Simulation summary

DFT-r2SCAN run on tetragonal Ca2PtGa12 in P4/mmm, no. 123 finished: ⟨q_Bader⟩(Ca) = 1.39 e, ⟨q_Bader⟩(Pt) = -1.41 e, ⟨q_Bader⟩(Ga) = -0.11 e
DFT-r2SCAN run on monoclinic VNi4Ir in C2/m, no. 12 finished: ⟨q_Bader⟩(V) = 1.19 e, ⟨q_Bader⟩(Ni) = -0.11 e, ⟨q_Bader⟩(Ir) = -0.75 e
DFT-r2SCAN run on HoPdAs in Pnma finished: ⟨q_Bader⟩(Ho) = 1.64 e, ⟨q_Bader⟩(Pd) = -0.55 e, ⟨q_Bader⟩(As) = -1.10 e
DFT-r2SCAN run on Sr4Ag9In13 in P-6m2 finished: ⟨q_Bader⟩(Sr) = 1.41 e, ⟨q_Bader⟩(Ag) = -0.68 e, ⟨q_Bader⟩(In) = 0.03 e